Compound & Space group & Method & Remark & Result & measured \\
\hline
AgLiCl$_2$ & R$\bar{3}$m, rhombohedral & DFT-PBEsol & - & hole eff. mass (directional harmonic avg.) 0.964 m_e & - \\
NiSi2 & Fm-3m & DFT-r2SCAN & - & D(E$_F$) 0.269 states/eV per atom; mean Fermi velocity ⟨v$_F$⟩ 6.640 10⁵ m/s & - \\
V$_7$Fe$_6$ & R$\bar{3}$m, rhombohedral & DFT-PBE & doubtful: it includes the strain energy of another functional's geometry & ΔE$_f$ -0.08 eV atom⁻¹ & - \\
Pt$_4$GeSi & C2/m, monoclinic & PET-OMat-S (machine-learned potential) & - & ΔE$_f$ -0.55 eV atom⁻¹ & - \\
Hf$_2$SnO$_6$ & P$\bar{3}$m1, trigonal & HSE06@PBE & - & computed band gap 4.16 eV & - \\
HfZrTiTe$_6$ & P3m1, trigonal & optB88-vdW & - & density of states within about 0.2 eV of the Fermi energy 0.346 states/eV per atom & - \\
strontium hafnate (SrHfO$_3$) & R3m, rhombohedral & GW (G0W0 from PBE) & - & computed band gap 5.49 eV & SrHfO3 (cubic perovskite, Pm-3m): band gap = 6.1 eV \\
arsenic (As) & C2/m, monoclinic & PET-OMat-S (machine-learned potential) & doubtful: it includes the strain energy of another functional's geometry & energy per atom referenced to the Pm$\bar{3}$m structure 0.91 meV/atom & - \\